DFT results

With DFT-r2SCAN, we obtain for vacancy-assisted Ca migration in Nb2N (P-31m) (on Nb's site, paired with a vacancy of Nb) (remark: this method missed its lab check) a diffusion activation energy at constant vacancy concentration of 3.23 eV.